Calculated properties

crystal & space group & case & theory & remark & result \\
\hline
bare TiN(100) surface versus an amorphous Al2O3 surface with 7.2 OH per nm² & - & initial uptake of Mo(C6H6)2 after the inhibitor bis(dimethylamino)dimethylsilane (100 Pa; a full layer wherever it stays), precursor at 10 Pa & transition-state theory on r2SCAN+rVV10 (no better than guessing on published processes) & this method missed its lab check on sticking probabilities; first steps on ideal surfaces, not a film's selectivity; one patch of a glass that a learned potential made; the slab has a lower form; this approach missed its lab check on selectivity; uptake on TiN(100) is rough & log10 of the uptake rate on TiN(100) over that on Al2O3 (150 °C) 6.8 \\
an isolated pair of neutral Br and Cs atoms & - & lowest electronic state found, spin-unrestricted & scalar-relativistic r2SCAN & - & expectation value of S² (0.3 Å apart) 2.01; expectation value of S² (0.35 Å apart) 2.01; expectation value of S² (0.4 Å apart) 0.00; expectation value of S² (0.45 Å apart) 0.00; expectation value of S² (0.5 Å apart) 2.00; expectation value of S² (0.6 Å apart) 6.45 \\
gaseous Ge(SiMe3)Cl3 & - & name: trichloro(trimethylsilyl)germane & ωB97M-V//ωB97X-D3(BJ) & - & Cl 3p share of the extra electron's orbital in the relaxed anion 36 %; Ge 4p share of the extra electron's orbital in the relaxed anion 32 %; Ge 4s share of the extra electron's orbital in the relaxed anion 19 %; Si 3p share of the extra electron's orbital in the relaxed anion 5 %; root-mean-square radius of the extra electron's orbital in the relaxed anion 2.2 Å \\
wurtzite GaN with compensating vacancies on 2.08% of the cation sites and compensating vacancies on 2.08% of the N sites & - & stress-free, Ga47N47 cell & HSE06 on r2SCAN+rVV10 geometries & this method missed its lab check & calculated band gap (counting any defect levels) 1.64 eV \\
a-InGaZnO4 (cooling rate 270 K/ps) & - & Zn atom (bonded to 4 O; to 5 O without the defect; 3.82 Å from the defect) at an O vacancy (charge +2; the missing O was bonded to 1 In, 1 Ga and 1 Zn; nearest metals Zn at 2.1 Å, In at 2.5 Å, Ga at 3.0 Å, Ga at 3.1 Å and Ga at 3.5 Å) & LAK on r2SCAN geometries & such values missed their lab check; a learned potential made the glass & quadrupole coupling C_Q of ⁶⁷Zn -20.6 MHz \\
molybdenite (molybdenum(IV) sulfide) & P6_3/mmc & Si_Mo, with the pure elements as reservoirs & r2SCAN+rVV10 with HSE06 band edges & not checked against measurements & formation energy with Fermi level in mid gap 3.95 eV; most stable charge with Fermi level in mid gap -1 e \\
diamond cubic Si & Fd-3m & interstitial C next to interstitial H, charge 0, spin 1/2, about C1 symmetry, nucleus: Si with 1 C at 1.91 Å and 3 Si at 2.32 to 2.44 Å, 2.77 Å from the atom with the most spin & r2SCAN on HSE06 geometries & - & net spin on the atom (in its Voronoi cell) 0.018 electrons \\
the reaction Al(C2H5)3Cl* → Al(C2H5)3* + Cl* on Al/Ni-terminated NiAl(110) & - & - & RPBE//rev-vdW-DF2 & this method puts whole depositions too far uphill & reaction energy (each species adsorbed separately) 0.13 eV \\
bare (110)-oriented tungsten surface & - & F atom (bonded to Mo, and to W of the surface; one of 2 alike) of intact adsorbed MoF6, coverage 0.88 per nm² & PBEsol ΔSCF on r2SCAN+rVV10 geometries & its lab check passed, but had no case like this; partly dissociated, with a bond stretched by over 18%; at best metastable, as a reacted form is lower & core-level F 1s binding energy (from the Fermi level, calibrated to one measured line) 684.42 eV \\
formation of the Ir(CO)⁺/F⁻ ion pair in electron collisions with free IrF(CO) molecules & - & - & r2SCAN-D4//ωB97X-D3(BJ) & not checked against measurements & thermochemical threshold energy at 0 K 9.78 eV \\
cubic boron nitride & - & Al_i & DD-RSH-CAM & a lower state may be missing; the guest may have taken a host atom's site; this method missed its lab check & transition level above valence band (+3/+1) 2.45 eV; transition level below conduction band (+3/+1) 4.09 eV; transition level above valence band (+1/0) 4.06 eV; transition level below conduction band (+1/0) 2.48 eV \\
the gas-phase reaction Ni(CO)3(PMe3) → Ni(CO)2(PMe3) + CO & - & - & a collision-limit estimate on PBE0-D3(BJ) & not checked against measurements & log10 of an upper bound on the high-pressure rate constant in s⁻¹ (200 °C) 4.6; log10 of an upper bound on the high-pressure rate constant in s⁻¹ (300 °C) 7.1; log10 of an upper bound on the high-pressure rate constant in s⁻¹ (400 °C) 8.8 \\
β-Si3N4(0001) terminated with 6.0 NH2 and 6.0 NH groups per nm² & - & reaction N-SiH(NMe2)2* + H → N-Si(NMe2)2* + H2 (hydrogen abstraction by a radical; following N-H* + SiH(NMe2)3 → N-SiH(NMe2)2* + HNMe2; the grafted Si is bonded to one NH of the surface), 1.50 nm² cell & RPBE//r2SCAN+rVV10 & not checked against measurements & reaction energy (from the separated reactants to the separated products) -0.72 eV; reaction energy (from the separated reactants to the separated products, at the best site found) -0.73 eV; reaction energy (from the separated reactants to the adsorbed products, before desorption) -0.71 eV; desorption energy of the gaseous product -0.01 eV \\
CN adsorbed on the Ru(0001) surface precovered with 3.9 × 10^14 N atoms/cm² & - & 1.02 nm² cell & optB88-vdW//rev-vdW-DF2 & the same calculation in rev-vdW-DF2 missed its lab check on clean surfaces; the search may have missed a lower arrangement of the layer & formation energy (against CH4(g), NH3(g) and H2(g)) 2.24 eV; change in adsorption energy from the clean surface (positive if weaker) 0.56 eV \\
Al(CH3)3 adsorbed on Al-terminated θ-CuAl2(001) precovered with 1.6 acac per nm² & - & 1.83 nm² cell, acac: acetylacetonate & r2SCAN+rVV10//rev-vdW-DF2 & the same calculation in rev-vdW-DF2 missed its lab check on clean surfaces; the surface itself rearranges & adsorption energy (negative if bound) -1.13 eV \\
gaseous RhCl(PF3)2⁺ & - & doublet, cation of: chlorobis(trifluorophosphine)rhodium & ωB97X-D3(BJ) & - & lowest Hirshfeld spin population on one trifluorophosphine ligand 0.01; highest Hirshfeld spin population on one trifluorophosphine ligand 0.03 \\
α-In2Se3-type monolayer of In2Se3 at the transition state of uniform reversal with its dipole opposite to the polar form's & - & the polar form is taken with its fourfold metal below and sixfold above, in an applied vertical field D/ε0, positive upward, atoms held fixed & PBEsol & not checked against measurements & energy relative to its polar form at -2 V/nm 73.81 meV per 5-atom cell; energy relative to its polar form at -1 V/nm 57.19 meV per 5-atom cell; energy relative to its polar form at -0.4 V/nm 47.27 meV per 5-atom cell; energy relative to its polar form at 0 V/nm 40.67 meV per 5-atom cell; energy relative to its polar form at 0.4 V/nm 34.09 meV per 5-atom cell; energy relative to its polar form at 1 V/nm 24.25 meV per 5-atom cell \\
c-indium sesquioxide & - & Mo_In, in its lowest form at each charge & r2SCAN & not checked against measurements & relaxation volume (charge +1, Fermi level at the valence band top) -3.7 Å³; relaxation volume (charge +1, Fermi level at the conduction band bottom) 1.7 Å³ \\
amorphous oxide with a metal composition of In:Ga:Zn = 1:1:2 & - & O atom (bonded to 1 In, 1 Ga and 2 Zn; 2.65 Å from the defect) at an O vacancy holding one H (charge -1; as H on metal; the missing O was bonded to 1 In, 1 Ga and 2 Zn; nearest metals In at 1.7 Å, In at 2.1 Å, Zn at 2.2 Å, Ga at 2.7 Å and Zn at 3.2 Å) & HSE06 on r2SCAN geometries & such values missed their lab check; a learned potential made the glass; metals trap two of the electrons, and in HSE06 such forms are almost never as stable as charge +1; includes a lasting rearrangement of the glass & quadrupole coupling C_Q of ¹⁷O 3.36 MHz \\
F interstitial at the (110) twin boundary in MnP-type NiSi & - & one solute atom per 0.68 nm² & PBEsol & not checked against measurements; the fracture surfaces are metastable & Rice-Wang change in the work of separation per solute atom (negative if embrittling) (solute at its most stable site on either fracture surface) -4.11 eV \\
gaseous In(dmp) & - & dmp: 3-dimethylaminopropyl & PBE0-D3(BJ) & - & dipole moment 3.05 D; HOMO energy -4.66 eV; calculated HOMO-LUMO gap 3.66 eV; zero-point energy 436.1 kJ/mol; standard entropy at 298 K 400 J/(mol K); harmonic wavenumber of the strongest infrared band 2987 cm-1 \\
polar orthorhombic (Pca21) ZrO2 with Se on 6.25% of the anion sites & - & stress-free, Zr32O60Se4 cell, single domain, axis 1 the long one and 3 along the polarization as counted from fluorite & LDA & not checked against measurements & piezoelectric constant d33 -7.7 pm/V; piezoelectric constant d31 0.2 pm/V; piezoelectric constant d32 -0.6 pm/V; piezoelectric constant d15 -1.3 pm/V; piezoelectric constant d24 5.5 pm/V; piezoelectric constant d33,f of a clamped film (along c) -7.91 pm/V \\
(2×1) Si0.5Ge0.5(100) with one chlorine atom chemisorbed on each atom of the surface dimers & - & etch step (*Ge)2SiCl2 + HCl(g) → (*Ge)SiCl3 + *GeH (HCl breaking the Si-Ge back bond; once the site has reacted with 1 Cl2), at the Si that starts bonded to Cl at 2.03, Cl at 2.09, Ge at 2.37 and Ge at 2.43 Å, whose 2.37 Å bond breaks, 1.22 nm² cell & RPBE//r2SCAN+rVV10 & not checked against measurements; includes the strain of a crowded layer; one random arrangement of the alloy; other bonds change too & reaction energy (from the separated reactants to the product) 0.54 eV \\
free-standing Hf0.5Zr0.5O2 slab (parent phase: polar orthorhombic Pca21, orientation: (110), cation layers: 10) & - & polar axis c, Hf and Zr in alternate planes, bare & r2SCAN+rVV10 & not checked against measurements & spacing between cation layers 1 and 2 (counted from the surface, mean of both faces) 1.301 Å; spacing between cation layers 2 and 3 (counted from the surface, mean of both faces) 2.218 Å; spacing between cation layers 3 and 4 (counted from the surface, mean of both faces) 1.498 Å; spacing between cation layers 4 and 5 (counted from the surface, mean of both faces) 2.101 Å; spacing between cation layers 5 and 6 (counted from the surface, mean of both faces) 1.542 Å \\
hexagonal La2O3 & P-3m1 & interstitial Mo, with the pure elements as reservoirs & HSE06 & a lower state may be missing; an unsure finite-size correction; a hybrid suits this metal reservoir poorly; not checked against measurements & formation energy with Fermi level at valence band top (charge +6) -10.63 eV \\
Nb(O)H⁻ + H dissociation channel of electron attachment to an isolated Nb(O)H2 molecule & - & - & PBE0-D3(BJ)//ωB97X-D3(BJ) & not checked against measurements; a ground state's spin is unsure & thermochemical threshold energy at 0 K 1.66 eV \\
the aqueous oxidation of the Ga-Sb bond of Ga(OH)2(H2O)-SbH2 (a cluster model of GaSb) by H2O2 & - & 3 further explicit waters, etchant at 1 mol/L, multistep oxidation & r2SCAN-D4/SMD//B3LYP-D4 & this method missed its lab check; includes the metal's uptake of water; the metal may hold too few waters & Gibbs energy of the reactant complex relative to the separated reactants (25 °C) -12.9 kJ/mol; Gibbs energy of the first transition state relative to the separated reactants (Ga-O forms and H transfer, 25 °C) 45.8 kJ/mol; Gibbs energy of the intermediate relative to the separated reactants (with the bond whole and a new group other than water on the metal, 25 °C) -12.4 kJ/mol; Gibbs energy of the second transition state relative to the separated reactants (Ga-O forms, Sb-O forms, Ga-Sb breaks and O-O breaks, 25 °C) 47.1 kJ/mol; Gibbs energy of the product complex relative to the separated reactants (25 °C) -349.4 kJ/mol \\
monoclinic rhodium bromide & C2/m & - & optB88-vdW//rev-vdW-DF2 & not checked against measurements; has imaginary modes & harmonic enthalpy of formation at 298 K (from solid Rh and Br2 gas at 1 bar) -0.717 eV/atom \\
an extra Co atom in amorphous Si3N4 & - & mean over cells' lowest sites & DD-PBE0 on r2SCAN geometries & not checked against measurements; a learned potential made the glass; the guest binds to a flaw of the glass in some cells; this method may prefer other sites & transition level above valence band (0/-1) 3.05 eV \\
AlN (amorphous) & - & reaction Al-N + H2 → Al-H + H-N of one molecule with one Al-N bond, at one 2.09 Å bond picked for a low transition state, with the attacked Al bonded to 4 N, and the leaving N to 4 Al at angles of 107°, 107° and 130° to the bond & PBE0-D3(BJ) on r2SCAN+rVV10 geometries & a learned potential made the glass; the molecule falls apart with no barrier & calculated gap of the cell at Γ (in the product) 4.63 eV \\
c-boron monoarsenide & - & W_B, charge -1, W relaxed off the site, like an interstitial beside a vacancy, no free-carrier scattering, 1e20 defects/cm³ & HSE06 (partly with r2SCAN force constants) + T-matrix and Boltzmann transport & the same calculation in r2SCAN missed its lab check on dopants that give free carriers; rough, as its electronic state depends on the k-points; rough, as it relaxed to another structure than r2SCAN's; that move may be an artifact of one k-point & mean phonon-defect scattering rate from the mass change alone (1.5 THz) 1.7 ns⁻¹; mean phonon-defect scattering rate from the mass change alone (2 THz) 8.5 ns⁻¹; mean phonon-defect scattering rate from the mass change alone (3 THz) 220 ns⁻¹; mean phonon-defect scattering rate from the mass change alone (4 THz) 100 ns⁻¹; mean phonon-defect scattering rate from the mass change alone (6 THz) 42 ns⁻¹; mean phonon-defect scattering rate from the mass change alone (8 THz) 68 ns⁻¹ \\
gas-phase ion-pair formation e⁻ + SiF2(OEt) → SiF2⁻ + OEt⁺ (rearranged) + e⁻ & - & - & B2GP-PLYP-D3(BJ)//ωB97X-D3(BJ) & not checked against measurements & thermochemical threshold energy at 0 K 8.94 eV \\